First-principles data

SiO2/Si0.75Ge0.25(110) strained to Si, Si dangling bond (backed by three Si, a centre of the Pb family) with added F near the interface, 1.0 Å into the Si0.75Ge0.25 from interface 1; HSE06 hybrid DFT (remark: one site in one model; the site was built around H, so may be tight; a lower structure may be missing; not checked against measurements); binding energy (positive if bound) relative to interstitial F 9.5 Å into the Si0.75Ge0.25 (Fermi level at the VBM of Si0.75Ge0.25) 2.70 eV; binding energy (positive if bound) relative to interstitial F 9.5 Å into the Si0.75Ge0.25 (Fermi level at mid-gap of Si0.75Ge0.25) 3.15 eV; binding energy (positive if bound) relative to interstitial F 9.5 Å into the Si0.75Ge0.25 (Fermi level at the CBM of Si0.75Ge0.25) 2.64 eV